- Sr3N2 (111) (space group Ia-3): r2SCAN meta-GGA surface energy 0.6 J/m2
- SmFeSi (space group P4/nmm): r2SCAN meta-GGA (remark: 4f moments left out) magnetic moment 0.0 μB/atom [measured: saturation moment per atom 0.1 μB (PbFCl type)]
- PbTi7O16 (space group P1): r2SCANh formation energy -3.0 eV/atom
- rhombohedral BiAlO3 (space group R3c): G0W0@r2SCAN (with r2SCAN's spin-orbit coupling added) calculated least direct gap by G0W0 with spin-orbit coupling 3.98 eV, calculated excess of the least direct gap over the band gap by G0W0 with spin-orbit coupling 0.06 eV
- Sc3MgIn (space group Cmcm): r2SCAN meta-GGA bulk modulus 62 GPa
- Sc4Ge3 (100) (space group I-43d): r2SCAN meta-GGA adsorption energy of whole NH3 in r2SCAN -1.41 eV
- ordered Hg0.5Cd0.5Se (space group P-4m2): HSE06 hybrid DFT calculated band gap 0.6 eV
- Sc3TiN4 (space group R-3m): r2SCAN meta-GGA bulk modulus 233 GPa
- CsGaSe2-mC16 (space group C2/c): r2SCAN+rVV10 density 4.50 g/cm³, energy above competing phases 24 meV/atom, cohesive energy 3.46 eV/atom
- PbSb2O6-type SrSb2O6 (space group P-31m): r2SCAN+rVV10 density 5.49 g/cm³, energy above competing phases -86 meV/atom, cohesive energy 4.87 eV/atom
- Nb6RuZn (space group Pm-3): r2SCAN meta-GGA shear modulus 83 GPa, Young's modulus 218 GPa
- Ba8Ti3Nb4O24 (space group P3m1): r2SCAN meta-GGA formation energy -3.3 eV/atom
- SrHf4N6 (space group Cmcm): r2SCAN meta-GGA density 10.24 g/cm³, energy above competing phases -41 meV/atom, cohesive energy 6.91 eV/atom
- CaScGaO4 (10-11) (space group R3m): r2SCAN meta-GGA surface energy 0.8 J/m2
- ZrTi2Ge (space group I-4): r2SCAN meta-GGA volume 18 Å³/atom
- WPd7 (112) (space group I4/mmm): r2SCAN meta-GGA surface energy 1.9 J/m2